[PBEsol] CoCuSn8 (space group C222): ΔEf = -0.1 eV atom⁻¹
[r2SCAN] hexagonal Ti6VSiC4 (space group P-6m2): ΔEf = -0.8 eV atom⁻¹
[PBE] cubic Sm3Ni2Cd (space group Fd-3m): ΔEf = -0.2 eV atom⁻¹
[r2SCAN] Hf2ZrSnS8 (space group R3m) (remark: doubtful: it includes the strain energy of another functional's geometry): ΔEf = -1.1 eV atom⁻¹
[PBEsol] rhombohedral RuCo3Ni (space group R3m): ΔEf = 0.1 eV atom⁻¹
[PBEsol] monoclinic Pb3Hg2Te5 (space group C2/m): ΔEf = -0.2 eV atom⁻¹
[PBEsol] rhombohedral Co4AgPdSn2 (space group R3m): ΔEf = 0.2 eV atom⁻¹
[PET-OMAD-S (machine-learned potential)] orthorhombic TaNbP2 (space group Imm2): ΔEf = -1.1 eV atom⁻¹
[PET-OMat-S (machine-learned potential)] VW3CN3 (space group P3m1): ΔEf = -0.4 eV atom⁻¹
[LDA] rhombohedral Zn2HfSnO6 (space group R3) (remark: doubtful: it includes the strain energy of another functional's geometry): ΔEf = -2.4 eV atom⁻¹
[PBE+U] orthorhombic BaEuSi4 (space group Pnma): ΔEf = -0.4 eV atom⁻¹
[PBE] rhombohedral Ge2SeTe (space group R-3m): ΔEf = -0.1 eV atom⁻¹
[vdW-DF-C09] tetragonal LuAgTe2 (space group I4/mcm) (remark: doubtful: it includes the strain energy of another functional's geometry): ΔEf = -0.5 eV atom⁻¹
[r2SCAN] monoclinic TiV2NbO8 (space group Pm) (remark: doubtful: it includes the strain energy of another functional's geometry): ΔEf = -2.7 eV atom⁻¹
[SevenNet-l3i5 (machine-learned potential)] Mo2As3 (space group C2/m): ΔEf = -0.3 eV atom⁻¹
[PET-MAD-S 1.6 (machine-learned potential)] rhombohedral HgZnSeTe (space group R3m): ΔEf = -0.5 eV atom⁻¹